DFT results

HSE06 ΔSCF on r2SCAN+rVV10 geometries predicts that a C atom (in a molecule with no bond to the surface; bonded to N and 3 C) of intact adsorbed tBuNHNH2 on α-cristobalite SiO2 (101) with silanol number αOH = 4.9 nm⁻² (single silanols) (surface concentration Γ = 0.61 nm⁻²) (remark: not checked against measurements) has a core-level C 1s binding-energy shift (relative to C bonded to N and 3 C in gaseous tBuNHNH2) of 0.82 eV.

PBEsol ΔSCF on r2SCAN+rVV10 geometries predicts that a C atom (in C4F3; bonded to F and 2 C) of reacted hexafluorobutadiene (split into 3 × F (on Al) and C4F3 (on Al and N)) on clean (10-10) surface of AlN (surface concentration Γ = 1.08 nm⁻²) (remark: not checked against measurements; other products may be lower) has a ΔEB(C 1s) relative to C(2 C, F) in gaseous C4F6 of -2.81 eV.

r2SCAN ΔSCF on r2SCAN+rVV10 geometries gives a C atom (in C6H15O3Si; bonded to 3 H and C; one of 3 alike) of reacted Si(OEt)4 (split into C6H15O3Si (on Hf and O) and C2H5O (on Hf)) on F-terminated monoclinic HfO2(001) (7.6 bridging F/nm²) (surface concentration Γ = 0.95 nm⁻²) (remark: not checked against measurements; one of several forms of this termination; the surface is metastable, as it has a lower form; other products may be lower) a C 1s binding energy shift vs. C bonded to 3 H and C in gas-phase TEOS of 0.36 eV, an initial-state part of the C 1s shift (relative to C bonded to 3 H and C in gaseous Si(OEt)4) of 1.17 eV and a final-state (screening) part of the C 1s shift (relative to C bonded to 3 H and C in gaseous Si(OEt)4) of -0.81 eV.

PBEsol ΔSCF on r2SCAN+rVV10 geometries predicts that a C atom (bonded to H, 2 C and Pt; one of 2 alike) of intact adsorbed Pt(MeCp)Me3 on bare (0001)-oriented β-Si3N4 surface (surface concentration Γ = 0.67 nm⁻²) (remark: not checked against measurements; the surface is metastable, as it has a lower form; partly dissociated, with a bond stretched by over 18%; at best metastable, as a reacted form is lower) has a core-level C 1s binding-energy shift (relative to C bonded to H, 2 C and Pt in gaseous Pt(MeCp)Me3, a mean over 2 such atoms) of -0.01 eV.

HSE06 ΔSCF on r2SCAN+rVV10 geometries gives a C atom (bonded to 3 H and Pt; one of 3 alike) of intact adsorbed Pt(MeCp)Me3 on a-Al2O3 (7.2 F/nm²) (surface concentration Γ = 0.90 nm⁻²) (remark: not checked against measurements; one small patch, and a learned potential made the glass; the surface is metastable, as it has a lower form) a core-level C 1s binding-energy shift (relative to C bonded to 3 H and Pt in gaseous Pt(MeCp)Me3) of 0.76 eV.

PBEsol ΔSCF on r2SCAN+rVV10 geometries predicts that a C atom (bonded to 3 H and N; C-N 1.45 Å; one of 7 alike) of intact adsorbed Hf(NMe2)4 on bare (-111) surface of monoclinic ZrO2 (surface concentration Γ = 0.75 nm⁻²) (remark: not checked against measurements) has a core-level shift of C 1s, referenced to C bonded to 3 H and N in isolated Hf(NMe2)4, mean of 8 such atoms of -0.52 eV.

RPBE ΔSCF on r2SCAN+rVV10 geometries predicts that a C atom (in CH3; bonded to 3 H, and to Ru of the surface) of reacted ZnMe2 (split into CH3Zn (on Ru) and CH3 (on Ru)) on Ru(0001), with a quarter layer of O in hcp hollows (2×2) (coverage 0.99 per nm²) (remark: not checked against measurements; other products may be lower) has a ΔBE(C 1s) + Φ(adsorbate-free surface), relative to C coordinated to 3 H and one Zn in gaseous ZnMe2 of -2.09 eV.

RPBE ΔSCF on r2SCAN+rVV10 geometries predicts that a C atom (bonded to H, 2 C and Co) of intact adsorbed CoCp(CO)2 on bare TiN(100) (coverage 0.86 per nm²) (remark: not checked against measurements; partly dissociated, with a bond stretched by over 18%) has a core-level C 1s binding-energy shift (relative to C bonded to H, 2 C and Co in gaseous CoCp(CO)2, after adding the adsorbate-free surface's work function) of -3.73 eV.